{"compound": "adsorbate-free Mo(110)", "system": "C atom (bonded to H, 2 C and Mg; one of 2 alike) of intact adsorbed MgCp2, coverage 0.89 per nm²", "method": "r2SCAN ΔSCF on r2SCAN+rVV10 geometries", "remark": "its lab check passed, but had no case like this; partly dissociated, with a bond stretched by over 18%", "C 1s XPS peak position on a Fermi-referenced binding-energy scale calibrated with one measured line [eV]": 284.24}
{"compound": "O(2×2)/Ru(0001) surface with hcp-site O at 1/4 ML coverage", "system": "C atom (bonded to H and 2 C, and to Ru of the surface; one of 6 alike) of intact adsorbed benzene, coverage 0.99 per nm²", "method": "PBEsol ΔSCF on r2SCAN+rVV10 geometries", "remark": "its lab check passed, but had no case like this", "C 1s XPS peak position on a Fermi-referenced binding-energy scale calibrated with one measured line [eV]": 284.24}
{"compound": "bare Ir(111)", "system": "C atom (bonded to 3 H and N; one of 10 alike) of intact adsorbed Ta(NMe2)5, coverage 0.98 per nm²", "method": "RPBE ΔSCF on r2SCAN+rVV10 geometries", "remark": "its lab check passed, but had no case like this; partly dissociated, with a bond stretched by over 18%; the hole is probably overscreened in this small cell; a charge-transfer final state, so the main line may lie higher", "C 1s XPS peak position on a Fermi-referenced binding-energy scale calibrated with one measured line [eV]": 285.62}
{"compound": "α-cristobalite SiO2(101) with 4.9 single silanols per nm²", "system": "C atom (in C5H14InO; bonded to 3 H and C; one of 2 alike) of reacted InMe2(OiPr) (turned into C5H14InO (with H from the slab, on O)), coverage 0.61 per nm²", "method": "r2SCAN ΔSCF on r2SCAN+rVV10 geometries", "remark": "its lab check passed, but had no case like this; other products may be lower", "C 1s core-electron binding energy (CEBE) from the adsorbate-free substrate's vacuum level on a scale anchored to one measured line [eV]": 290.70}
{"compound": "bare Si(100), with buckled dimers (p(2×2))", "system": "C atom (bonded to 3 H and N; one of 6 alike) of intact adsorbed Al(NMe2)3, coverage 0.85 per nm²", "method": "PBEsol ΔSCF on r2SCAN+rVV10 geometries", "remark": "its lab check passed, but had no case like this", "C 1s core-electron binding energy (CEBE) from the adsorbate-free substrate's vacuum level on a scale anchored to one measured line [eV]": 290.75}
{"compound": "hydroxylated monoclinic HfO2(-111), with 2.3 terminal OH, 2.3 bridging OH and 2.3 H2O per nm²", "system": "C atom (in C2H3O2; bonded to 2 O and C) of reacted acetic acid (split into C2H3O2 (on Hf) and H (on O)), coverage 0.76 per nm²", "method": "r2SCAN ΔSCF on r2SCAN+rVV10 geometries", "remark": "its lab check passed, but had no case like this; other products may be lower; less sure, as electrons probably drifted into a level that the hole pulls down", "C 1s core-electron binding energy (CEBE) from the adsorbate-free substrate's vacuum level on a scale anchored to one measured line [eV]": 293.54}
{"compound": "clean amorphous InGaZnO4", "system": "C atom (bonded to 2 O, and to O of the surface) of intact adsorbed CO2, coverage 0.86 per nm²", "method": "HSE06 ΔSCF on r2SCAN+rVV10 geometries", "remark": "its lab check passed, but had no case like this; one small patch, and a learned potential made the glass; a bond of the surface opens; less sure, as electrons probably drifted into a level that the hole pulls down", "C 1s core-electron binding energy (CEBE) from the adsorbate-free substrate's vacuum level on a scale anchored to one measured line [eV]": 296.09}